Calculated properties

At the r2SCAN+rVV10 level, aluminum-doped HfO2 in the polar Pca2_1 phase, Al on 6.25% of cation sites with compensating V_O on 1.56% of O sites (single-domain (001) epitaxial film at -1% in-plane biaxial strain, single Hf30Al2O63 SQS, 1 ∥ long axis, 3 ∥ polarization defined relative to the fluorite phase) (remark: not checked against measurements) shows a piezoelectric constant e33 of -1.01 C/m², a piezoelectric constant e31 of -1.23 C/m², a piezoelectric constant e32 of -1.47 C/m², a piezoelectric constant e15 of -0.19 C/m² and a piezoelectric constant e24 of 0.90 C/m². At the r²SCAN level, polar orthorhombic (Pca21) Hf0.5Zr0.5O2 with S on 6.25% of the anion sites (stress-free, one quasi-random Hf16Zr16O60S4 cell, single domain, axis 1 the long one and 3 along the polarization as counted from fluorite) (remark: not checked against measurements) shows a piezoelectric constant e33 of -1.55 C/m², a piezoelectric constant e31 of -1.34 C/m², a piezoelectric constant e32 of -1.55 C/m², a piezoelectric constant e15 of -0.14 C/m² and a piezoelectric constant e24 of 0.71 C/m². At the r²SCAN level, gadolinium-doped Hf0.5Zr0.5O2 in the polar Pca2_1 phase, Gd on 12.5% of cation sites with compensating V_O on 3.12% of O sites (single-domain (111) epitaxial film at -2% in-plane biaxial strain, single Hf14Zr14Gd4O62 SQS, 1 ∥ long axis, 3 ∥ polarization defined relative to the fluorite phase) (remark: not checked against measurements) shows a piezoelectric constant e33 of -0.98 C/m², a piezoelectric constant e31 of -0.55 C/m², a piezoelectric constant e32 of -1.09 C/m², a piezoelectric constant e15 of 0.10 C/m² and a piezoelectric constant e24 of 0.69 C/m². At the r2SCAN+rVV10 level, boron-doped wurtzite GaN (20.8% of cation sites) (single-domain, fully relaxed Ga38B10N48 supercell, one special quasi-random structure) (remark: not checked against measurements; functionals disagree widely) shows a piezoelectric constant e33 of 0.08 C/m².